DFT results

[SbF$_4$(H$_2$O)]⁻(aq), square pyramidal, singlet; B3LYP-D4/C-PCM with 12 explicit outer waters; mean length of the Sb–F bonds 2.095 Å; average Sb–OH₂ bond length 2.489 Å; n$_{HB}$ donated to outer-shell waters 2; number of hydrogen bonds accepted from outer-sphere water molecules 8
Ta at the Σ11 (332)[1$\bar{1}$0] symmetric tilt grain boundary in bcc Mo, 0.93 nm² per solute atom; GGA-PBEsol (remark: only its sign in r2SCAN was checked against measurements); Rice-Wang change in work of separation per solute atom, solute left in its as-cleaved position (negative if embrittling) 0.23 eV
Cl atom loss from gaseous AsFCl$_2$ to form AsFCl; PBE0-D3(BJ)//ωB97X-D3(BJ) (remark: not checked against measurements); bond dissociation energy D_0 3.31 eV
gas-phase dissociation SiMe(OSiH3) → Si(OSiH3) + CH3; PBE0-D3(BJ)//ωB97X-D3(BJ) (remark: not checked against measurements); bond dissociation energy D_0 3.07 eV
amorphous In-Zn oxide (In:Zn = 1:5), Zn atom (bonded to 5 O; to 4 O without the defect; 2.46 Å from the defect) at an O vacancy holding two H (charge +2; as one H on metal and a hydroxyl; the missing O was bonded to 1 In and 3 Zn; nearest metals Zn at 1.9 Å, Zn at 2.2 Å, In at 2.3 Å, Zn at 2.8 Å and Zn at 3.1 Å); r2SCAN meta-GGA (remark: such values missed their lab check; a learned potential made the glass); ⁶⁷Zn quadrupole coupling C_Q (eQV_zz/h) 16.0 MHz; EFG tensor asymmetry 0.39
V_Al on the Al–Sc-terminated L1_2 Al$_3$Sc(211) surface, unreconstructed surface, lowest-energy termination; GGA-PBEsol (remark: the same calculation in r2SCAN missed its lab check on pure metals' adatoms; a lower path may exist); energy barrier to migration at right angles to [01$\bar{1}$] 2.45 eV; Q$_⊥$ (E$_f$ + E$_m$) for diffusion perpendicular to [01$\bar{1}$], stoichiometric crystal at 300 °C 3.13 eV
Ru(0001)-p(2×2)-O (θ = 1/4, hcp sites), surface Ru atom (bonded to O and 9 Ru, and to C of the adsorbate; 1.0 Å below the adsorbate-free surface's top heavy atom) beside intact adsorbed AlMe3, 0.99 nm⁻² coverage; r2SCAN ΔSCF on r2SCAN+rVV10 geometries (remark: its lab check passed, but had no case like this; partly dissociated, with a bond stretched by over 18%; at best metastable, as a reacted form is lower); Ru 3d5/2 BE (vs. E$_F$, one-point calibration to experiment) 280.08 eV; Ru 3d5/2 relative binding energy (substrate line set to zero) 0.09 eV; initial-state contribution to the Ru 3d5/2 core-level shift relative to the substrate peak 0.06 eV; final-state contribution to the Ru 3d5/2 core-level shift relative to the substrate peak 0.03 eV
an O vacancy near the interface of amorphous Al2O3 on amorphous In3GaZn2O8, 5.2 Å into the amorphous Al2O3 from interface 1, at a site bonded to 4 Al, Fermi level at the VBM of amorphous In3GaZn2O8, against O2 molecules; HSE06 hybrid DFT (remark: one site in one model; not checked against measurements); E$_f$ (q = +1) 3.46 eV; E$_f$ (q = 0) 6.62 eV